Calculated properties

formula & symmetry & method & net magnetic moment [μB per atom] \\
\hline
body-centered tetragonal niobium dioxide & #88 & DFT-r2SCAN & 0.0 \\
rhombohedral ZrSnO$_3$ & #167 & DFT-r2SCAN & 0.0 \\